Calculated properties

Task: estimate the r2SCAN meta-GGA result for the (001) facet of KNaZnSe<sub>2</sub> in C2/c (10.8 Å slab).
Answer: surface energy 0.28 J/m2

Task: estimate the DFT-LDA result for the (100) facet of CaRhIrSn<sub>2</sub> in P4/nmm (8.8 Å slab).
Answer: work function 4.30 eV

Q: What does AM05 give for the (110) facet of Zr<sub>2</sub>Ti<sub>2</sub>CrN<sub>5</sub> in I4mm (8.7 Å slab) (remark: not the ground state)?
A: The net magnetic moment is 0.28 μB/atom.

Task: estimate the MACE-MPA-0 (machine-learned potential) result for the (001) surface of CrPd3Au in C2/c (4.5 Å film) (remark: not the ground state).
Answer: surface energy 1.22 J/m2

Q: What does HSE06 hybrid DFT give for substitutional Te on the Se site in palladium diselenide in P2<sub>1</sub>/c (x_Te = 12.5%)?
A: The theoretical widest gap near the Fermi level is 0.926 eV and the theoretical gap between filled and empty levels is 0.926 eV.
As measured, undoped PdSe2 (distorted pyrite-type orthorhombic, Pbca) has a band gap of 0.4 eV.

Q: What does DD-r²SCANH give for substitutional Ru on the Si site in orthorhombic silicon diselenide in Ibam (1 out of 12)?
A: The theoretical widest gap near the Fermi level is 2.233 eV, the theoretical gap between filled and empty levels is 2.233 eV, the net spin moment of the cell is 2 μB and the largest spin moment on one atom is 1.351 μB.
Experimentally, undoped SiSe2 (phase not stated) has a band gap of 2.4 eV.

Task: estimate the GGA-PBEsol result for a slab cut parallel to the (100) plane of Mg<sub>6</sub>AuGa (thickness ≈ 7 Å, indexed as {110} in the underlying tetragonal cell, Cd substituted for the outermost Mg).
Answer: density of states within about 0.2 eV of the Fermi level 0.342 states/eV per atom

Q: What does evGW0@r²SCAN give for Se substituting for Zn in ZnAl2O4 spinel in Fd-3m (25% Se)?
A: The theoretical widest gap near the Fermi level is 4.584 eV and the theoretical gap between filled and empty levels is 4.584 eV.